PBEsol predicts that the (110) Sn₂HgS₃ surface (I4/mmm, tetragonal) (11.5 Å film) has an ionization energy of 4.4 eV.
r²SCAN-L predicts that the (110) surface of Cs2RbAsF6 (Fm-3m) (6.6 Å film) has an ionization energy of 5.1 eV.
HISS predicts that the (112̄0) KSrSb surface (P6₃/mmc, hexagonal) (11.5 Å film) has an ionization energy of 3.1 eV.
PBEsol predicts that the (001) TlO₄Br surface (Pnma, orthorhombic) (7.6 Å film) has an ionization energy of 7.6 eV.
LDA gives the (112̄0) Ga₄BP₄Sb surface (R3m, rhombohedral) (7.6 Å film) an ionization energy of 5.0 eV.
r2SCAN predicts that the (11-20) surface of Zr3N4 (R-3m) (8.5 Å film) has an ionization energy of 3.4 eV.
r2SCAN predicts that the (110) Sb₂OS₂ surface (Cmc2₁, orthorhombic) (14.8 Å film) has an ionization energy of 5.8 eV.
SOGGA gives the (010) pseudobrookite-type Sc₂TiO₅ surface (10.2 Å film) an ionization energy of 6.8 eV.
HISS predicts that the (112̄0) Cd₃ZnS₃Te surface (P3m1, trigonal) (4.1 Å film) has an ionization energy of 6.9 eV.
LDA gives the (110) surface of Rb2HgO2 (I4/mmm) (11.6 Å film) an ionization energy of 4.2 eV.
BLYP gives substitutional chlorine on the iodine site (site 2 of 2) in a sheet of Bi₂SSeI₂ (1 in 12) (remark: doubtful) an ionization energy of 5.8 eV.
HISS gives a neutral As vacancy in a sheet of AsSe2 (30-atom cell) (remark: doubtful: the k-mesh, or the interpolation on it, may be too coarse) an ionization energy of 5.7 eV.
HSE06 predicts that the (112̄0) GaBNP surface (P3m1, trigonal) (9.5 Å film) has an ionization energy of 5.5 eV.
revTPSS predicts that a sheet of InSbSSe₂ (P3m1, trigonal) (2 layers) (remark: doubtful) has an ionization energy of 4.8 eV.
HISS gives a neutral S vacancy (site 1 of 2) in a sheet of Mo3S2Se4 (27-atom cell) (remark: doubtful) an ionization energy of 5.5 eV.
LDA predicts that the (010) BeHgZnTe₃ surface (Imm2, orthorhombic) (6.4 Å film) has an ionization energy of 5.1 eV.
LDA gives the (010) Cu₂ZnSnSeTe₃ surface (Cm, monoclinic) (4.2 Å film) an ionization energy of 5.4 eV.
HSE12 predicts that the (100) Sr₂CuGaO₃S surface (P4/nmm, tetragonal) (7.7 Å film) has an ionization energy of 4.1 eV.
HSE06 gives the (110) Pb₂Sn₂S₃Se surface (P4mm, tetragonal) (8.8 Å film) an ionization energy of 4.4 eV.
BEEF-vdW predicts that the (110) SrAsH surface (P2₁/m, monoclinic) (15.8 Å film) has an ionization energy of 3.9 eV.
r²SCAN+D3(BJ) gives a sheet of SbTeCl (P3m1, trigonal) (2 layers) (remark: doubtful) an ionization energy of 6.9 eV.
HSE06 gives a (010) film of IrGa₂O₆ (about 10 Å thick (on the ordered crystal's own axes), with S for the outermost O) (remark: doubtful) an ionization energy of 6.7 eV.
SCAN+rVV10 predicts that a (001) film of NiGaO3 (about 9 Å thick ({0001} on the underlying hexagonal axes), with Al for the outermost Ga) has an ionization energy of 6.5 eV.
r²SCAN+rVV10 gives the (112̄0) NiCuF₆ surface (R3̄, rhombohedral) (4.9 Å film) an ionization energy of 9.6 eV.
r²SCAN+D3(BJ) predicts that the (100) surface of GaAl2N3 (C2/m) (6.2 Å film) has an ionization energy of 4.8 eV.
SOGGA gives the (010) CuCdAlTe₃ surface (Cm, monoclinic) (4.3 Å film) an ionization energy of 4.9 eV.
r2SCAN predicts that the (010) MgY₂HfO₆ surface (P2₁/c, monoclinic) (5.7 Å film) has an ionization energy of 5.7 eV.
r²SCAN+D3(BJ)+SOC predicts that a sheet of CaCdI4 (C2/m) (1 layer) has an ionization energy of 6.6 eV.
r2SCAN predicts that the (001) surface of TiVO4 (P21/m) (17.9 Å film) has an ionization energy of 5.0 eV.
HSE06 gives a sheet of SbSeO an ionization energy of 5.3 eV.
r²SCAN+rVV10 gives a sheet of Hf₃SnSe₈ (P2/m, monoclinic) (1 layer) an ionization energy of 6.1 eV.
HSE06 gives the (100) InGa₃Al₂As₆ surface (C2, monoclinic) (6.1 Å film) an ionization energy of 5.6 eV.